Crystal, Functional, Result
Sr0.5Pb0.5TiO3/YLuO3 on KTaO3(001), a dielectric-dependent hybrid+SOC, barrier height for holes going from Sr₀.₅Pb₀.₅TiO₃ to YLuO₃ 0.674 eV; theoretical energy gap of Sr₀.₅Pb₀.₅TiO₃ 2.618 eV; theoretical energy gap of YLuO₃ 6.344 eV
Mg0.25Zn0.75O/ZnO on In0.3125Ga0.6875N(0001), HSE06+SOC, barrier height for electrons going from Mg₀.₂₅Zn₀.₇₅O to ZnO -0.361 eV; theoretical energy gap of Mg₀.₂₅Zn₀.₇₅O 3.040 eV; theoretical energy gap of ZnO 2.476 eV